| Compound | Symmetry | System | Theory | Result |
|---|---|---|---|---|
| TiBr$_2$ (titanium dibromide) | - | 2D sheet, +2.4% uniaxial strain along a shortest lattice vector, other dimensions held | r2SCAN+rVV10 | strain energy 4.362 meV atom⁻¹; uniaxial stress (tension positive) 1.631 N/m |
| H$_2$CdO$_2$ | P$\bar{3}$m1 | -1.5% uniaxial strain along [0001] | r2SCAN+D3(BJ)-ATM | strain energy 0.358 meV atom⁻¹; uniaxial stress (tension positive) -0.792 GPa |
| Ba$_2$H$_6$CoO$_6$ | P2$_1$/c | +3.6% biaxial strain in the (010) plane | SevenNet-l3i5 (machine-learned potential) | strain energy 4.313 meV atom⁻¹; mean in-plane stress (negative in compression) 1.581 GPa |
| NaLaSn2O6 | I-42m | +1% biaxial strain in the (110) plane | GGA-PBEsol | strain energy 2.199 meV atom⁻¹; mean in-plane stress (negative in compression) 2.951 GPa |